{"compound": "aqueous [SnF(OH)3(H2O)2]", "system": "octahedral, singlet", "method": "B3LYP-D4/C-PCM with no outer waters", "Sn–F bond distance [Å]": 2.007, "smallest Sn–O bond length to a hydroxido ligand [Å]": 2.012, "max. tin–hydroxide bond length r(Sn–OH) [Å]": 2.021, "shortest Sn–O(water) distance [Å]": 2.265, "greatest tin–oxygen bond length to an aqua ligand [Å]": 2.287}